{"formula": "vitreous As2Se3", "case": "one CO2 molecule", "xc": "transition-state theory on PBE0-D3(BJ) on r²SCAN+rVV10 geometries", "remark": "not checked against measurements; a learned potential made the glass; uncertain by an order of magnitude or more; a real film may be far more permeable; in some cells a lower path may be missing, or the top is approximate, as no saddle converged", "log10 of the permeability in mol/(m s Pa) (dilute gas, 25 °C, median over 5 cells)": -30.0, "log10 of the permeability in mol/(m s Pa) (dilute gas, 200 °C, median over 5 cells)": -24.6, "log10 of the permeability in mol/(m s Pa) (dilute gas, 400 °C, median over 5 cells)": -21.8}